Calculated properties

Compound & Symmetry & System & Theory & Remark & Result \\
\hline
Cu₄SnSiS₆ & #8 & -2.4% biaxial strain in the (001) plane & PBEsol & - & energy relative to the unstrained cell 10.12 meV/atom; mean in-plane stress, positive in tension -3.733 GPa \\
LiLa₂CuO₂S₂ & #115 & +1.6% biaxial strain in the (100) plane, other dimensions held & PBEsol+D3 & - & energy relative to the unstrained cell 4.925 meV/atom; mean in-plane stress, positive in tension 2.965 GPa \\
ordered Zn₀.₅Hg₀.₅Te & #156 & +3% biaxial strain in the (11-20) plane, other dimensions held & SevenNet-l3i5 (machine-learned potential) & - & energy relative to the unstrained cell 15.08 meV/atom; mean in-plane stress, positive in tension 2.278 GPa \\
ordered Ge₀.₃₇₅Si₀.₆₂₅ & #160 & -0.8% uniaxial strain along [0001] & GFN1-xTB (tight binding) & - & energy relative to the unstrained cell 0.596 meV/atom; uniaxial stress, positive in tension -1.043 GPa \\
InGa2Al3As6 & P3m1 & +4.5% biaxial strain in the (0001) plane & PBEsol+D3(BJ) & - & energy relative to the unstrained cell 42.57 meV/atom; mean in-plane stress, positive in tension 6.140 GPa \\
α′-Ag₃In & #221 & -1% uniaxial strain along [111] & AM05 & doubtful: the k-mesh, or the interpolation on it, may be too coarse & energy relative to the unstrained cell 0.235 meV/atom; uniaxial stress, positive in tension -0.637 GPa \\
strontium orthostannate & #64 & -3% biaxial strain in the (100) plane & rigid-ion Morse (force field) & doubtful & energy relative to the unstrained cell 19.70 meV/atom; mean in-plane stress, positive in tension -7.368 GPa \\
CuCd₂InSe₄ & #8 & +2% biaxial strain in the (010) plane & BEEF-vdW & - & energy relative to the unstrained cell 4.783 meV/atom; mean in-plane stress, positive in tension 1.365 GPa \\
ordered MgSe₀.₅Te₀.₅ & #122 & -2.4% biaxial strain in the (001) plane & MACE-MPA-0 (machine-learned potential) & - & energy relative to the unstrained cell 4.884 meV/atom; mean in-plane stress, positive in tension -1.104 GPa \\
Sr₂CaPbTe₄ & #10 & +1.5% uniaxial strain along [001], other dimensions held & BEEF-vdW & - & energy relative to the unstrained cell 1.432 meV/atom; uniaxial stress, positive in tension 0.847 GPa \\
WGe & #198 & -3% uniaxial strain along [111] & SevenNet-l3i5 (machine-learned potential) & - & energy relative to the unstrained cell 6.686 meV/atom; uniaxial stress, positive in tension -4.525 GPa \\
RaSrBr₄ & #166 & +3% biaxial strain in the (0001) plane, other dimensions held & r2SCAN & - & energy relative to the unstrained cell 11.53 meV/atom; mean in-plane stress, positive in tension 1.527 GPa \\
Si₂CGe & #115 & -0.5% uniaxial strain along [100] & GFN1-xTB (tight binding) & - & energy relative to the unstrained cell 0.278 meV/atom; uniaxial stress, positive in tension -1.014 GPa \\
Ba₂RuAlO₆ & #225 & +4.5% shear strain between [110] and [001] & SevenNet-l3i5 (machine-learned potential) & not the ground state & energy relative to the unstrained cell 8.608 meV/atom; shear stress 4.798 GPa \\
ordered Si₀.₃Ge₀.₇ & #160 & +2% biaxial strain in the (0001) plane & AM05 & - & energy relative to the unstrained cell 9.481 meV/atom; mean in-plane stress, positive in tension 3.292 GPa \\
indium oxide & #12 & +3% uniaxial strain along [100] & r2SCAN & - & energy relative to the unstrained cell 2.043 meV/atom; uniaxial stress, positive in tension 0.957 GPa \\
In₂Sb₂S₃Se₃ & #160 & +2% biaxial strain in the (0001) plane & r2SCAN+D3(BJ) & - & energy relative to the unstrained cell 6.879 meV/atom; mean in-plane stress, positive in tension 2.177 GPa \\
ordered Sn₀.₅Ge₀.₅O & #129 & +2% uniaxial strain along [100], other dimensions held & r2SCAN+rVV10 & - & energy relative to the unstrained cell 2.263 meV/atom; uniaxial stress, positive in tension 2.323 GPa \\
BaSrTe2 & P4/mmm & +1% uniaxial strain along [001] & r2SCAN & - & energy relative to the unstrained cell 0.859 meV/atom; uniaxial stress, positive in tension 0.701 GPa \\
4H-Ag & P63/mmc & -1.2% uniaxial strain along [11-20] & TM & doubtful & energy relative to the unstrained cell 0.961 meV/atom \\
W₂SnS₃Se₃ & #8 & -0.8% biaxial strain in the (001) plane & rVV10 & - & energy relative to the unstrained cell 0.993 meV/atom; mean in-plane stress, positive in tension -0.924 GPa \\
Na4ZnAs2 & R-3m & -1.6% biaxial strain in the (0001) plane & PET-MAD-S 1.6 (machine-learned potential) & - & energy relative to the unstrained cell 2.113 meV/atom; mean in-plane stress, positive in tension -0.839 GPa \\
tetragonal BaPbO3 & I4/mcm & +2% biaxial strain in the (100) plane & MACE-MPA-0 (machine-learned potential) & - & energy relative to the unstrained cell 7.118 meV/atom; mean in-plane stress, positive in tension 3.368 GPa \\
monteponite (cadmium oxide) & - & +2.4% biaxial strain in the (001) plane, other dimensions held & HISS & - & energy relative to the unstrained cell 14.67 meV/atom; mean in-plane stress, positive in tension 7.116 GPa \\
KNbO3 & Amm2 & +0.8% biaxial strain in the (010) plane & r2SCAN & - & energy relative to the unstrained cell 1.721 meV/atom; mean in-plane stress, positive in tension 2.606 GPa \\
V₂MoTe₆ & #12 & -0.75% uniaxial strain along [010] & r2SCAN+D3(BJ) & - & energy relative to the unstrained cell 0.553 meV/atom; uniaxial stress, positive in tension -0.838 GPa \\
rubidium tellurite & #150 & -1.5% biaxial strain in the (0001) plane & r2SCAN+SOC & - & energy relative to the unstrained cell 1.904 meV/atom; mean in-plane stress, positive in tension -0.901 GPa \\
wurtzite boron nitride & - & -1.2% uniaxial strain along [11-20] & r2SCAN & - & energy relative to the unstrained cell 2.731 meV/atom; uniaxial stress, positive in tension -11.86 GPa \\
ZrGe₂O₆ & #162 & +4.5% shear strain between [11-20] and [0001] & MACE-MPA-0 (machine-learned potential) & - & energy relative to the unstrained cell 8.628 meV/atom; shear stress 5.677 GPa \\
RbMgBi & #129 & -2.25% biaxial strain in the (110) plane, other dimensions held & PET-OMat-S (machine-learned potential) & - & energy relative to the unstrained cell 5.238 meV/atom; mean in-plane stress, positive in tension -1.079 GPa \\
Sr₂CrNbO₆ & #12 & +2% uniaxial strain along [010] & PET-OMat-S+D3(BJ) (machine-learned potential) & not the ground state & energy relative to the unstrained cell 3.545 meV/atom; uniaxial stress, positive in tension 4.538 GPa \\
lithium zinc phosphate & #82 & -0.5% uniaxial strain along [100] & optB88-vdW+U & - & energy relative to the unstrained cell 0.076 meV/atom; uniaxial stress, positive in tension -0.277 GPa \\